Within PBEsol on r2SCAN geometries, silicon diffusion via vacancies in TiC (Fm-3m) (replacing titanium, paired with a vacancy on the Ti sublattice, rich limits from elemental solids or vacancy formation energy falling to zero, secondary compounds ignored) (remark: the same calculation in r2SCAN missed its lab check; an upper bound; a lower path may be missing; diffusion in real samples may be far faster) is found to have a Ti-rich activation energy for diffusion via equilibrium vacancies of 8.76 eV and a C-rich activation energy for diffusion via equilibrium vacancies of 8.09 eV.
Within r2SCAN+rVV10, an N atom (in C8H20N2Si; bonded to H, C and Si, and to Ru of the surface) of reacted SiH2(NHtBu)2 (split into C8H21N2Si (on Ru) and H (on Ru)) on uncovered (0001) face of ruthenium (θ = 0.63 nm⁻²) (remark: other products may be lower) is found to have a d(N–H) of 1.02 Å, a d(N–C) of 1.51 Å, a d(N–Si) of 1.82 Å, an adsorbate–surface N–Ru bond length of 2.25 Å and a Δz above the uppermost heavy atom of the adsorbate-free surface of 2.3 Å.
An O atom (bonded to 1 In, 1 Ga and 1 Zn; 3.03 Å from the defect) at interstitial H (charge -1; as a hydroxyl; nearest metals Ga at 2.4 Å, In at 2.6 Å, In at 2.8 Å, Ga at 2.8 Å and In at 2.8 Å) in low-density a-InGaZnO$_{4}$ model with ρ = 5.53 g·cm⁻³ was studied in LAK on r2SCAN geometries (remark: such values missed their lab check; a learned potential made the glass; the structure isn't a minimum in HSE06; metals trap two of the electrons, and in HSE06 such forms are almost never as stable as charge +1; includes a lasting rearrangement of the glass), where its ¹⁷O NMR quadrupolar coupling parameter C_Q equals 5.12 MHz.
the pre-reactive complex for the protonolysis reaction SiH$_{2}$Cl$_{2}$ + HN(CH$_{3}$)$_{2}$ → SiH$_{2}$ClN(CH$_{3}$)$_{2}$ + HCl in the gas phase (multiplicity = 1) was studied in PW6B95-D3(BJ)//ωB97X-D3(BJ) (remark: not checked against measurements), where its relative enthalpy at 298 K (vs. separated reactants) equals -34.8 kJ mol⁻¹.
Within DFT (LDA), monoclinic (P21/c) ZrO2 with Ge on 6.25% of the cation sites (clamped to the polar phase's (111) plane at -1% biaxial strain, in its own lowest orientation, one quasi-random Zr30Ge2O64 cell) (remark: not checked against measurements; the monoclinic phase is strongly distorted) is found to have a smallest pseudocubic lattice constant of 5.015 Å, a middle pseudocubic lattice parameter of 5.116 Å and a largest pseudocubic lattice parameter of 5.311 Å.
Within HSE06 on r2SCAN geometries, an H atom (neighbours In at 1.80 Å (which has 4 O), In at 2.22 Å (5 O); nearest O at 2.63 and 2.67 Å) at an O vacancy holding one H (charge 0; as H on metal; the missing O was bonded to 3 In and 1 Ga; nearest metals In at 2.2 Å, Ga at 2.5 Å, In at 2.7 Å, In at 2.9 Å and Zn at 3.4 Å) in amorphous indium gallium zinc oxide with an atomic ratio of In:Ga:Zn = 5:1:6 (remark: not checked against measurements; a learned potential made the glass; it may ionize in a larger cell; this form is never the stable one in HSE06) is found to have an isotropic hyperfine constant A$_{iso}$ of ¹H of 6.5 MHz, a ¹H hyperfine interaction along the principal axis of weakest coupling of 5.8 MHz, a ¹H A-tensor principal value (middle by absolute value) of 6.0 MHz and a ¹H hyperfine interaction along the principal axis of strongest coupling of 7.6 MHz.
An O atom (bonded to 1 Ga and 3 Zn; 3.75 Å from the defect) at interstitial H (charge -1; as H on metal; nearest metals Zn at 1.6 Å, Zn at 1.7 Å, Ga at 2.3 Å, Zn at 2.9 Å and Zn at 3.0 Å) in amorphous indium gallium zinc oxide with an atomic ratio of In:Ga:Zn = 1:3:6 was studied in DFT (r2SCAN) (remark: not checked against measurements; a learned potential made the glass; usually not the lowest form at this charge; without the cell's charged background, about 0.2 eV higher per unit of positive charge; with the core hole its sign may differ), where its O 1s XPS binding energy shift (initial-state approximation) referenced to the mean of all O sites in the defect-free film equals -0.08 eV and its O 1s binding energy shift in the initial-state approximation, relative to the same atom without the defect equals -0.07 eV.
the gas-phase ion-pair formation e⁻ + RuMeCl → RuCl⁺ + CH3⁻ + e⁻ was studied in r2SCAN-D4//ωB97X-D3(BJ) (remark: not checked against measurements; a ground state's spin is unsure), where its thermochemical reaction threshold ΔE(0 K) equals 10.47 eV.
wurtzite AlN doped with 8.33% In on the cation sites ((0001) layer under equibiaxial strain of 0%, one Al$_{44}$In$_{4}$N$_{48}$ special quasi-random cell, domain-wall-free polarity inversion through the h-BN-like layered structure) was studied in r2SCAN+rVV10 (remark: this method missed its lab check; real films switch at far lower fields), where its intrinsic E$_{c}$ from the steepest slope of the path (forward) equals 39.3 MV/cm and its backward-switching intrinsic E$_{c}$, from the steepest gradient of the energy–polarization path equals 39.1 MV/cm.
Within CCSD(T)//ωB97X-D3(BJ), gaseous ZrClBr (name: bromochlorozirconium) (remark: not checked against measurements) is found to have an adiabatic ionisation energy of 7.22 eV and a VEA of 1.50 eV.
Bis(ethylcyclopentadienyl)ruthenium adsorbed on a full inhibitor layer of aniline (bound by aniline → C6H6N* + ½ H2; 2.6 per nm²) on bare Mo(110) (1.54 nm² cell, gas at 10 Pa) was studied in transition-state theory on optB88-vdW//r2SCAN+rVV10 (remark: not checked against measurements; with estimated vibrations), where its log10 of the equilibrium site occupancy (fraction of sites) by the intact molecule at 250 °C, neglecting reactions equals -6.6.
Within harmonic transition-state theory on RPBE//rev-vdW-DF2, the reaction Ta(CH3)Br4* + H* → TaBr4* + CH4* on Al-terminated Al3Ta(110) (remark: a lower minimum lies just before the saddle) is found to have a base-10 logarithm of the per-site forward rate constant in s⁻¹ at 200 °C and unit coverages of 6.6, a base-10 logarithm of the per-site forward rate constant in s⁻¹ at 300 °C and unit coverages of 7.7 and a base-10 logarithm of the per-site forward rate constant in s⁻¹ at 400 °C and unit coverages of 8.4.
Within PBE0-D3(BJ)/SMD//B3LYP-D4, the aqueous cleavage of the Si-O bond of Si(OH)2-O in the ring Si(OH)2O(Si(OH)2O)2 (a cluster model of strained SiO2) by acid hydrolysis with H3O⁺ (microsolvated by 3 extra waters, 1 mol/L etchant, associative route) (remark: this method missed its lab check; the change with temperature is unreliable; probably too high, as the hydronium must stay beside the bond) is found to have a common logarithm of the transition-state theory (TST) rate per bond per second in 1 molar etchant at 80 °C of -2.4 and a common logarithm of the transition-state theory (TST) rate per bond per second in 1 molar etchant at 160 °C of -1.6.
the gas-phase oxidative addition Rh(EtCp) + H2 → RhH2(EtCp) was studied in ωB97M-V on a saddle from the learned potential OrbMol-v2 (remark: not checked against measurements; DFT didn't confirm this saddle), where its transition-state electronic energy relative to the separated reactants (triplet path, step 1 of 2) equals -3.4 kJ/mol.
YZnGa (P6$_{3}$/mmc) (r²SCAN geometry) was studied in LAK, where its (ρ₀λ)_a, constant mean free path equals 17.9 ×10⁻¹⁶ Ω m², its resistivity–mean free path product for transport along c, constant-λ approximation equals 27.7 ×10⁻¹⁶ Ω m² and its ρλ (constant λ, from direction-averaged σ) equals 20.3 ×10⁻¹⁶ Ω m².
Within ωB97M-V//ωB97X-D3(BJ), the gas-phase dissociation CrO2F2⁻ → CrOF2 + O⁻ (remark: not checked against measurements; unsure, as CCSD(T) disagrees; the double hybrid and the other functionals disagree) is found to have a reaction energy for dissociation at 0 K of 5.81 eV.